{"compound": "Rb3K2OsO6", "space_group": "C2/m", "system": "189Os Mössbauer spectrum", "method": "r2SCAN", "quadrupole coupling (Os) [mm/s]": 13.93, "field gradient Vzz (Os) [×10²¹ V/m²]": 19.6, "field gradient's asymmetry (Os)": 0.03}
{"compound": "Na3OsO4(OH)2", "space_group": "P21/m", "system": "189Os Mössbauer spectrum", "method": "r2SCAN", "quadrupole coupling (Os) [mm/s]": -9.27, "field gradient Vzz (Os) [×10²¹ V/m²]": -13.0, "field gradient's asymmetry (Os)": 0.63}
{"compound": "tetragonal YbOs2P2", "space_group": "I4/mmm, no. 139", "system": "189Os Mössbauer effect", "method": "r2SCAN", "quadrupole coupling (Os) [mm/s]": 4.64, "field gradient Vzz (Os) [×10²¹ V/m²]": 6.51, "field gradient's asymmetry (Os)": 0.00}
{"compound": "trigonal AcMgOsO6", "space_group": "P312, no. 149", "system": "189Os Mössbauer effect", "method": "r2SCAN", "quadrupole coupling (Os) [mm/s]": -21.16, "field gradient Vzz (Os) [×10²¹ V/m²]": -29.7, "field gradient's asymmetry (Os)": 0.00}